Computed values

Compound  Space group  Functional  Result
orthorhombic CsAu3Ga2  Pnma, no. 62  r²SCAN  mean interband ε2 from 800 to 2500 nm 37
Sr3CaAu  Cm  r²SCAN  mean Bader charge (Sr) 0.65 e; mean Bader charge (Ca) 0.51 e; mean Bader charge (Au) -2.46 e
monoclinic CdTcO4I  C2/m, no. 12  r²SCAN  mean Bader basin volume (Cd) 16.7 Å³; mean Bader basin volume (Tc) 11.6 Å³; mean Bader basin volume (O) 17.9 Å³; mean Bader basin volume (I) 47.0 Å³
orthorhombic Co2N  Pnnm, no. 58  HSE  mean electron mass 0.79 electron masses